Computed values

We ran r2SCAN on Al4Rh3Ru (Im-3m) and found that its density of electronic states g(E) within roughly 0.4 eV on either side of the Fermi level is 0.178 states/eV per atom, its isotropic shear modulus μ (Hill approximation) is 127.4 GPa, its VRH Young's modulus is 320.0 GPa, its alloy formation enthalpy from the Pm-3m parent compounds RhAl and RuAl is -56.32 meV per atom, its polycrystalline Poisson's ratio ν (Hill average) is 0.256 and its vL (polycrystal) is 6.896 km s⁻¹.
We ran r2SCAN on TiGeSi (Fdd2) and found that its density of electronic states g(E) within roughly 0.4 eV on either side of the Fermi level is 0.332 states/eV per atom.
When B2 CdSr is calculated with PBEsol, the density of electronic states g(E) within roughly 0.4 eV on either side of the Fermi level is 0.712 states/eV per atom.
When substitutional As on the Se site (As_Se) (site 3 of 6) in WNbSSe3 (P3m1) (16.7% As-doped) is calculated with r2SCAN+rVV10, the density of electronic states g(E) within roughly 0.4 eV on either side of the Fermi level is 0.564 states/eV per atom.